r2SCAN+rVV10 gives La₃Ge₂S₈I in C2/c an energy above the convex hull of 0.0 meV per atom, an atomization energy per atom of 4.97 eV/atom, a crystal density of 4.46 g/cm^3 and a formation energy with SOC of -1.620 eV/atom. When La3Ge2S8I (phase not stated) is measured, the density is 4.467 g/cm³ (calculated from X-ray cell).